Crystal & Symmetry & Case & Method & Remark & Result \\
\hline
rhombohedral Pd$_3$Te$_8$ & R$\bar{3}$ & - & PBEsol+DMFT & - & largest local d moment surviving at long times in the paramagnet 0.023 μ_B; max. instantaneous d moment 0.790 μ_B \\
rhombohedral Nb$_3$Ta$_5$C$_8$ & R$\bar{3}$m & - & PBEsol+DMFT & - & largest local d moment surviving at long times in the paramagnet 0.047 μ_B; max. instantaneous d moment 1.658 μ_B \\
trigonal Ti$_6$N$_2$O & P$\bar{3}$1m & neutral titanium interstitial, 27-atom host supercell & PBEsol+DMFT & - & largest local d moment surviving at long times in the paramagnet 0.233 μ_B; max. instantaneous d moment 1.661 μ_B \\
cubic RuSr$_2$LiO$_6$ & Fm$\bar{3}$m & neutral ruthenium-site vacancy, 40-atom host supercell & PBEsol+DMFT & - & largest local d moment surviving at long times in the paramagnet 0.406 μ_B; max. instantaneous d moment 1.714 μ_B \\
rhombohedral ZrHfCr$_2$N$_4$ & R3m & substitutional carbon on the nitrogen site (site 4 of 8), doped with 4.17% carbon & PBEsol+DMFT & - & largest local d moment surviving at long times in the paramagnet 2.372 μ_B; max. instantaneous d moment 2.774 μ_B \\
TiAlN2 & P3m1 & - & PBEsol+DMFT & - & largest local d moment surviving at long times in the paramagnet 0.214 μ_B; max. instantaneous d moment 1.406 μ_B; mass enhancement factor 1.234 \\
α-V2O5 & Pmmn & - & PBEsol+DMFT & - & largest local d moment surviving at long times in the paramagnet 0.034 μ_B; max. instantaneous d moment 1.461 μ_B \\
orthorhombic Al$_6$Fe$_5$Mn(010) surface & Cmmm & 12.1 Å thick & PBEsol+DMFT & - & largest local d moment surviving at long times in the paramagnet 2.528 μ_B; max. instantaneous d moment 2.901 μ_B \\
cubic manganese aluminum & Pm$\bar{3}$m & substitutional arsenic on the manganese site, substitution level 1/16 & PBEsol+DMFT & - & largest local d moment surviving at long times in the paramagnet 2.219 μ_B; max. instantaneous d moment 2.726 μ_B \\
orthorhombic Ni$_2$PtCo$_3$Mn$_2$ & Cmmm & - & PBEsol+DMFT & - & largest local d moment surviving at long times in the paramagnet 3.473 μ_B; max. instantaneous d moment 3.657 μ_B \\
Ti4CrN5 & I4/mmm & (110) surface, 8.4 Å film & PBEsol+DMFT & not the ground state & largest local d moment surviving at long times in the paramagnet 3.684 μ_B; max. instantaneous d moment 3.817 μ_B \\
Sr2RhPtN & P4/mmm & - & PBEsol+DMFT & - & largest local d moment surviving at long times in the paramagnet 0.090 μ_B; max. instantaneous d moment 1.180 μ_B \\
orthorhombic MoZrGe & Pnma & - & PBEsol+DMFT & - & largest local d moment surviving at long times in the paramagnet 0.048 μ_B; max. instantaneous d moment 1.738 μ_B; mass enhancement factor 1.062 \\
orthorhombic ZnPt$_2$Ni$_2$Sc & Imm2 & - & PBEsol+DMFT & - & largest local d moment surviving at long times in the paramagnet 0.114 μ_B; max. instantaneous d moment 1.007 μ_B; mass enhancement factor 1.399 \\
MnAsSe4 & - & Ti substituting for Mn in a sheet, 25% Ti & PBEsol+DMFT & - & largest local d moment surviving at long times in the paramagnet 2.590 μ_B; max. instantaneous d moment 2.949 μ_B \\
AlCu$_3$Ag$_2$ & - & (001)-oriented film, ~13 Å thick, indexed on the ordered crystal's axes, outermost Ag replaced by Co & PBEsol+DMFT & - & largest local d moment surviving at long times in the paramagnet 1.364 μ_B; max. instantaneous d moment 1.746 μ_B; mass enhancement factor 3.820 \\
orthorhombic Ni$_3$CoFe & Cmcm & - & PBEsol+DMFT & - & largest local d moment surviving at long times in the paramagnet 2.432 μ_B; max. instantaneous d moment 2.694 μ_B \\
cubic GaNiFe$_2$ & F$\bar{4}$3m & - & PBEsol+DMFT & - & largest local d moment surviving at long times in the paramagnet 2.379 μ_B; max. instantaneous d moment 2.643 μ_B \\
C15 Co$_2$Ta & Fd$\bar{3}$m & substitutional iridium on the cobalt site, substitution level 1/16 & PBEsol+DMFT & - & largest local d moment surviving at long times in the paramagnet 0.300 μ_B; max. instantaneous d moment 1.508 μ_B \\
tetragonal MoSi$_7$C$_8$ & I$\bar{4}$m2 & substitutional antimony on the silicon site (site 1 of 2), substitution level 1/14 & PBEsol+DMFT & - & largest local d moment surviving at long times in the paramagnet 1.014 μ_B; max. instantaneous d moment 1.969 μ_B \\
Ruddlesden-Popper Sr3Fe2O6 & I4/mmm & (101) surface, 11.2 Å film & PBEsol+DMFT & not the ground state & largest local d moment surviving at long times in the paramagnet 4.697 μ_B; max. instantaneous d moment 4.726 μ_B \\
D03 Fe$_3$Ge & - & substitutional nickel on the iron site (next to 4 Fe and 4 Ge), substitution level 1/24 & PBEsol+DMFT & - & largest local d moment surviving at long times in the paramagnet 2.426 μ_B; max. instantaneous d moment 2.661 μ_B \\
rhombohedral PtCo$_3$Rh & R3m & - & PBEsol+DMFT & - & largest local d moment surviving at long times in the paramagnet 1.105 μ_B; max. instantaneous d moment 1.729 μ_B; mass enhancement factor 2.437 \\
cubic AlFeCr$_2$(110) surface & F$\bar{4}$3m & 6.0 Å thick & PBEsol+DMFT & - & largest local d moment surviving at long times in the paramagnet 3.225 μ_B; max. instantaneous d moment 3.551 μ_B \\
MnWB4 & P21/m & - & PBEsol+DMFT & - & largest local d moment surviving at long times in the paramagnet 0.863 μ_B; max. instantaneous d moment 2.175 μ_B; mass enhancement factor 1.741 \\
TaSiP & - & (100)-oriented film, ~8 Å thick, indexed on the ordered crystal's axes, outermost Ta replaced by Nb & PBEsol+DMFT & - & largest local d moment surviving at long times in the paramagnet 0.142 μ_B; max. instantaneous d moment 1.748 μ_B; mass enhancement factor 1.068 \\
spinel manganese dioxide & - & - & PBEsol+DMFT & not the ground state & largest local d moment surviving at long times in the paramagnet 2.939 μ_B; max. instantaneous d moment 3.145 μ_B \\
α-zinc orthovanadate & - & - & PBEsol+DMFT & - & largest local d moment surviving at long times in the paramagnet 0.000 μ_B; max. instantaneous d moment 1.478 μ_B \\
rhombohedral SnRu$_2$Cr & R$\bar{3}$m & - & PBEsol+DMFT & - & largest local d moment surviving at long times in the paramagnet 2.746 μ_B; max. instantaneous d moment 3.121 μ_B \\
tetragonal PtFe$_2$Mn(100) surface & I4/mmm & 7.2 Å thick & PBEsol+DMFT & not the ground state & largest local d moment surviving at long times in the paramagnet 3.974 μ_B; max. instantaneous d moment 4.051 μ_B \\
D03-ordered triiron aluminide & - & substitutional scandium on the aluminum site, substitution level 1/8 & PBEsol+DMFT & - & largest local d moment surviving at long times in the paramagnet 2.313 μ_B; max. instantaneous d moment 2.609 μ_B \\
CuZnCr4S8 & I-4m2 & - & PBEsol+DMFT & - & largest local d moment surviving at long times in the paramagnet 2.951 μ_B; max. instantaneous d moment 3.210 μ_B \\